{"compound": "ZrTi4N5", "space_group": "I4/m", "system": "C substituting for N (next to 5 Ti and 1 Zr), 1 in 15", "method": "GGA-PBEsol", "D(E) averaged from about 0.4 eV below to about 0.4 eV above E_F [states/eV per atom]": 0.410}
{"compound": "TaAuAl", "space_group": "#129", "system": "(001) facet, 8.7 Å thick layer", "method": "LDA", "D(E) averaged from about 0.2 eV below to about 0.2 eV above E_F [states/eV per atom]": 0.446}
{"compound": "Sc3GeS2", "space_group": "#71", "method": "PET-OMat-S (machine-learned potential)", "lowest ω_opt(Γ) (< 0 if imaginary) [cm^-1]": 125.0}
{"compound": "Ca5MnP4", "space_group": "#8", "system": "(010) facet, 6.1 Å thick layer", "method": "HSE", "remark": "not the ground state", "largest on-site spin moment [μB]": 4.223}